Calculated properties

## Cu1 Li2 Ni1 O4 (space group P2/m)
GGA-PBEsol results
DOS within ~0.2 eV of E<sub>F</sub>: 0.150 states/eV per atom
energy relative to the I-4m2 phase: -17.85 meV/atom